First-principles data

* LaPb2TaO6 [Amm2, orthorhombic]: DFT (PBE) density 7.391 g/cm³, mean distance to the nearest neighbour 2.089 Å, lattice constant a 8.063 Å, lattice constant b 6.566 Å, lattice constant c 7.047 Å, mean distance from the La site to its 6 nearest neighbours 2.435 Å
* GeSc2Se4, sheet, +1.5% equibiaxial in-plane strain: hybrid DFT (HSE06) computed band gap 0.45 eV
* BaPb3Al2Nb2O12 [I4mm, tetragonal]: PW91 (remark: doubtful: it includes the strain energy of another functional's geometry) energy of formation -2.39 eV/atom
* MnGeO4 [Cmmm, orthorhombic], constrained to the MnSnO4 lattice: DFT (LDA) computed band gap 0.00 eV
* Ga2PAs [P-4m2, tetragonal], constrained to the Al2PAs lattice: GW (G₀W₀@PBE) computed smallest direct gap 1.792 eV; vs experiment: GaP0.5As0.5 (alloy, F-43m): smallest direct gap = 2.04 eV (polycrystal, 1e+17 carriers per cm³, 300 K, electroreflectance)
* HfZrCl8 [P2, monoclinic], +1.5% biaxial strain parallel to (001): PET-OMAD-S+D3(BJ) (machine-learned potential) volume 26.1 Å³/atom
* SnGe3Se4 [Pm, monoclinic], under +1.12% shear between [010] and [001]: DFT (LDA) hole mass (harmonic mean over directions) 0.351 m_e, energy relative to the unstrained cell 0.121 meV/atom, shear stress 0.152 GPa
* SnTiS4 [P3m1, trigonal]: PBE+D3(BJ) energy of formation -0.95 eV/atom
* lanthanum tantalate [P2/c, monoclinic]: DFT (r2SCAN) density 7.691 g/cm³, mean distance to the nearest neighbour 2.007 Å, lattice constant a 5.321 Å, lattice constant b 5.718 Å, lattice constant c 5.484 Å, β of the conventional cell 96.62 °
* Ru2RhAl3 [Pmmm, orthorhombic]: DFT (PBE) energy of formation -0.81 eV/atom
* SnSi2CGe2 [Imm2, orthorhombic]: PET-OMat-S (machine-learned potential) volume 19.7 Å³/atom
* Hf3ZrO8 [P-4m2, tetragonal], under uniaxial strain of +1% in the [100] direction: PET-OMat-S+D3(BJ) (machine-learned potential) energy relative to the unstrained cell 0.811 meV/atom, uniaxial stress, positive in tension 2.371 GPa